DFT results

Q: What does r2SCAN give for TiFeRhGe (F-43m)?
A: The states at the Fermi level is 0.30 per eV per atom.

Task: estimate the r²SCAN+rVV10 shifted to the HSE06 gap result for monoclinic Ca$_3$CdBr$_6$Cl$_2$ (C2/m, No. 12).
Answer: refractive index at 589 nm (at 32° from c) 1.83, refractive index at 589 nm (along b) 1.85 and refractive index at 589 nm (at 28° from a) 1.86

Q: What does r2SCAN give for monoclinic cobalt germanide (Co$_2$Ge$_3$) (C2/c, No. 15)?
A: The states at the Fermi level is 0.32 per eV per atom.

Task: estimate the r2SCAN result for Fe2Rh6Pd (C2/m).
Answer: mean Bader basin volume (Fe) 10.1 Å³, mean Bader basin volume (Rh) 14.6 Å³ and mean Bader basin volume (Pd) 14.7 Å³